DFT results

ZnScPO (R-3m) by HSE06 → calculated energy band gap 1.45 eV
TiIn2ZnO6 (Ibca) by HSE06 → calculated energy band gap 3.83 eV
TaKSiO5 (C2/c) by HSE06 → calculated energy band gap 5.12 eV
Ga2Y2SrO5S2 (I4/mmm) by HSE06 → calculated energy band gap 3.46 eV
Te16O33 (P1) by DD-r2SCANH with spin-orbit coupling → calculated energy band gap 4.77 eV
Ba2Ge3Si (Pnma) by HSE06 → calculated energy band gap 0.97 eV
TaLiRb2O4 (C222_1) by GW (G₀W₀@r2SCAN) → calculated energy band gap 6.52 eV
kyawthuite (bismuth antimonate) (C2/c) by r2SCAN+rVV10 → calculated energy band gap 3.44 eV